Simulation summary

Ba-Sr-Zn compound Ba4SrZn5 (P4/mmm, #123), (110) facet, 11.2 Å thick film by r2SCAN meta-GGA → mean distance to the nearest neighbour 3.324 Å, distance between the film's outermost nuclei 8.825 Å, shortest distance between two atoms 3.211 Å
HgP2 (mercury phosphide) (P4_32_12, #96), (001) facet, 9.8 Å thick film by GGA-PBEsol → mean distance to the nearest neighbour 2.276 Å, distance between the film's outermost nuclei 7.679 Å, shortest distance between two atoms 2.176 Å
Ni3Si4 (nickel silicide) (C2/m, #12), (001) facet, 9.0 Å thick film by r2SCAN meta-GGA → mean distance to the nearest neighbour 2.261 Å, distance between the film's outermost nuclei 7.351 Å, shortest distance between two atoms 2.203 Å
MnZn2N3 (manganese zinc nitride) (Cmc2_1, #36), (100) facet, 9.4 Å thick film by r2SCAN meta-GGA (remark: not the ground state) → mean distance to the nearest neighbour 1.822 Å, distance between the film's outermost nuclei 7.648 Å, shortest distance between two atoms 1.712 Å